Calculated properties

Task: estimate the DFT (r2SCAN) result for LaYO3 (Cm).
Answer: average volume per atom 15 Å3/atom